DFT results

PBEsol gives Ru₃SiO₈ [Immm, no. 71] an enthalpy of formation of -1.49 eV atom⁻¹.

r2SCAN predicts that Pt2In3 [P-3m1] has an enthalpy of formation of -0.60 eV atom⁻¹.

PBEsol predicts that TiMoSiC [P63mc] has an enthalpy of formation of -0.63 eV atom⁻¹.

PBE predicts that Na4HI3 [Pm-3m] has an enthalpy of formation of -0.97 eV atom⁻¹.

PBEsol predicts that IrAl3 [P63/mmc] has an enthalpy of formation of -0.65 eV atom⁻¹.

r2SCAN gives TaW₂N₃ [P-62m, no. 189] an enthalpy of formation of -0.55 eV atom⁻¹.

In the lab, Hf2Si (I4/mcm) shows a formation enthalpy of -190 kJ/mol, or -0.65 eV/atom (298 K). SevenNet-l3i5 (machine-learned potential) gives dihafnium silicide [I4/mcm, no. 140] an enthalpy of formation of -0.74 eV atom⁻¹.

rSCAN gives YGaN₂ [P3m1, no. 156] (remark: doubtful: it includes the strain energy of another functional's geometry) an enthalpy of formation of -0.99 eV atom⁻¹.

PBEsol predicts that MgCdSe₂ [R-3m, no. 166] has an enthalpy of formation of -0.85 eV atom⁻¹.

PBE gives Ni3CuIn2 [P-6m2] (remark: doubtful: it includes the strain energy of another functional's geometry) an enthalpy of formation of -0.01 eV atom⁻¹.

PBE predicts that TaMo₃ [Cmmm, no. 65] has an enthalpy of formation of -0.07 eV atom⁻¹.

PBE gives fcc lanthanum(III) hydride an enthalpy of formation of -0.57 eV atom⁻¹.